Computed values

otherwise bare β2(2×4)-reconstructed InAs(001) surface, reaction Cl* → Cl(g) (desorption of a radical) at a surface As atom, a neighbouring As bears nothing, the dimer is a top one, 2.96 nm² cell
functional: r2SCAN+rVV10
As–Cl bond length in the reactant state, before scission: 2.20 Å